Simulation summary

[DLPNO-CCSD(T)/CBS//B3LYP-D4 plus ωB97M-V/SMD solvation] the aqueous cleavage of the Si-Si bond of SiF3-SiH2OH (a cluster model of silicon) by HF2⁻, 3 further explicit waters, etchant at 1 mol/L, associative path (remark: this method missed its lab check; the change with temperature is unreliable): base-10 logarithm of the per-bond Eyring rate in s⁻¹ at 80 °C and an etchant concentration of 1 mol L⁻¹ = 4.6
[LC-ωPBE-D3(BJ)/SMD//B3LYP-D4] hydrolytic cleavage of the vanadium–oxygen bond of the V2O5 model compound VO(OH)2-OVO(OH)2 by H2O in an aqueous medium, hydrolysis pathway, in pure water, 3 extra water molecules treated explicitly (remark: this method missed its lab check; the change with temperature is unreliable; the metal has fewer neighbors than in many solids, so may react far more easily than its film; the metal may hold too few waters; ωB97M-V's barriers on metals are below measured ones; forms with a further bridge, which can be much lower, were left out): lg(k/s⁻¹) per bond from Eyring theory in pure H2O at 80 °C = 4.4, lg(k/s⁻¹) per bond from Eyring theory in pure H2O at 160 °C = 4.1
[r2SCAN-D4/SMD//B3LYP-D4] hydrolytic cleavage of the silicon–oxygen bond of the SiO2 model compound Si(OH)2F-OSiH3 by H2O in an aqueous medium, extra explicit H2O: 6, medium: pure water, mechanism: associative (remark: this method missed its lab check; the change with temperature is unreliable): lg(k/s⁻¹) per bond from Eyring theory in pure H2O at 80 °C = 5.1, lg(k/s⁻¹) per bond from Eyring theory in pure H2O at 160 °C = 4.7
[r2SCAN-D4/SMD//B3LYP-D4] the aqueous cleavage of the Si-O bond of SiF3-OSiH3 (a cluster model of SiO2) by acid hydrolysis with H3O⁺, 6 further explicit waters, etchant at 1 mol/L, associative path (remark: this method missed its lab check; the change with temperature is unreliable; rough, as its top isn't a saddle; probably too high, as the hydronium must stay beside the bond): base-10 logarithm of the per-bond Eyring rate in s⁻¹ at 80 °C and an etchant concentration of 1 mol L⁻¹ = 5.9, base-10 logarithm of the per-bond Eyring rate in s⁻¹ at 160 °C and an etchant concentration of 1 mol L⁻¹ = 5.4
[LC-ωPBE-D3(BJ)/SMD//B3LYP-D4] aqueous cleavage of the Si-Ge bond of Si(OH)-Ge at a corner of a ten-atom cage cut from silicon and capped with H, as on a (111) face, with Si elsewhere (a cluster model of SiGe) by HF, associative pathway, 3 additional explicit waters, etchant concentration 1 mol/L (remark: this method missed its lab check; the change with temperature is unreliable; rough, as its top isn't a saddle; ωB97M-V's barriers for Ge and SiGe are far above those from measured etch rates): base-10 logarithm of the per-bond Eyring rate in s⁻¹ at 80 °C and an etchant concentration of 1 mol L⁻¹ = -1.7
[ωB97M-V/C-PCM//B3LYP-D4] aqueous cleavage of the Si-Si bond of SiH(OSiH3)2-SiH3 (a cluster model of silicon's native oxide) by OH⁻ with N(CH3)4⁺, associative route in 1 M pre-associated etchant with 3 extra explicit solvent waters (remark: this method missed its lab check; the change with temperature is unreliable): lg(k/s⁻¹) per bond from Eyring theory at 80 °C and c(preassociated etchant) = 1 mol/L = 6.9
[LC-ωPBE-D3(BJ)/SMD//B3LYP-D4] aqueous cleavage of the Si-O bond of Si-OH at a corner of the cage Si4O6, whose other corners bear H (a cluster model of SiO2) by water, extra explicit H2O: 3, medium: pure water, mechanism: associative (remark: this method missed its lab check; the change with temperature is unreliable): lg(k/s⁻¹) per bond from Eyring theory in pure H2O at 80 °C = 4.6, lg(k/s⁻¹) per bond from Eyring theory in pure H2O at 160 °C = 4.4
[ωB97M-V/C-PCM//B3LYP-D4] the aqueous oxidation of the Si-As bond of SiF3-AsH2 (a cluster model of arsenic-doped silicon) by HO2⁻, 3 further explicit waters, etchant at 1 mol/L, multistep oxidation (remark: this method missed its lab check; the change with temperature is unreliable): base-10 logarithm of the per-bond Eyring rate in s⁻¹ at 80 °C and an etchant concentration of 1 mol L⁻¹ = 6.1
[LC-ωPBE-D3(BJ)/SMD//B3LYP-D4] cleavage of SiH2(SiH3)-H at the Si-H bond by F⁻ in the presence of NH4⁺ in aqueous solution, as a model of silicon, associative route in 1 M pre-associated etchant with 3 extra explicit solvent waters (remark: this method missed its lab check; the change with temperature is unreliable): lg(k/s⁻¹) per bond from Eyring theory at 80 °C and c(preassociated etchant) = 1 mol/L = -2.7
[ωB97M-V/SMD//B3LYP-D4] F⁻-induced Si–O bond scission of Si(OH)2F-OH in water, associative pathway, 3 additional explicit waters, etchant concentration 1 mol/L (remark: this method missed its lab check; the change with temperature is unreliable): base-10 logarithm of the per-bond Eyring rate in s⁻¹ at 80 °C and an etchant concentration of 1 mol L⁻¹ = -0.1
[LC-ωPBE-D3(BJ)/SMD//B3LYP-D4] the aqueous oxidation of the Si-Sb bond of SiF3-SbH2 (a cluster model of antimony-doped silicon) by H2O2, 3 further explicit waters, etchant at 1 mol/L, multistep oxidation (remark: this method missed its lab check; the change with temperature is unreliable): base-10 logarithm of the per-bond Eyring rate in s⁻¹ at 80 °C and an etchant concentration of 1 mol L⁻¹ = 0.1
[LC-ωPBE-D3(BJ)/SMD//B3LYP-D4] aqueous cleavage of the Si-O bond of Si(OH)3-OAs(OH)2 (a cluster model of arsenic-doped oxide) by HO2⁻ (keeping its O-O bond), associative pathway, 3 additional explicit waters, etchant concentration 1 mol/L (remark: this method missed its lab check; the change with temperature is unreliable): base-10 logarithm of the per-bond Eyring rate in s⁻¹ at 80 °C and an etchant concentration of 1 mol L⁻¹ = 6.6